Calculated properties

Compound & Space group & System & experiment & Theory & Remark & Enthalpy of formation [eV atom⁻¹] \\
\hline
ScInGeSiO$_{7}$ & P1 & - & - & TPSS & doubtful: it includes the strain energy of another functional's geometry & -2.46 \\
Al$_{3}$As$_{2}$Sb & P3m1 & - & - & PBE+D3 & doubtful: it includes the strain energy of another functional's geometry & -0.33 \\
WMoSe4 & Pmma & - & - & PBE+D3(BJ) & - & -0.62 \\
CdZn$_{4}$STe$_{4}$ & Imm2 & - & - & PET-MAD-S 1.6 (machine-learned potential) & - & -0.65 \\
AlBNP & Cm & - & - & DFT (LDA) & doubtful: it includes the strain energy of another functional's geometry & -0.61 \\
LaPd$_{2}$Si$_{2}$ & I4/mmm & - & - & DFT-PBE & - & -0.92 \\
NaLiTa2O6 & Cmmm & - & - & r²SCAN+rVV10 & doubtful: it includes the strain energy of another functional's geometry & -2.93 \\
Be2CdZnTeSe3 & Cm & - & - & PET-OMat-S (machine-learned potential) & - & -0.61 \\
Ge$_{2}$Sb$_{4}$Se$_{3}$Te$_{5}$ & Cm & two-dimensional (2D) nanosheet, layer count 1 & - & rev-vdW-DF2 & - & -0.10 \\
SrCa$_{3}$O$_{4}$ & C2/m & - & - & MACE-MPA-0+D3(BJ) (machine-learned potential) & - & -3.16 \\
B2 RuSi & - & - & RuSi (phase not stated): formation enthalpy -84.5 kJ/mol, or -0.438 eV/atom (298 K) & DFT (LDA) & doubtful: it includes the strain energy of another functional's geometry & -0.67 \\
Sc$_{6}$Se$_{3}$Te$_{4}$S$_{2}$ & - & two-dimensional (2D) nanosheet & - & DFT-PBEsol & - & -1.44 \\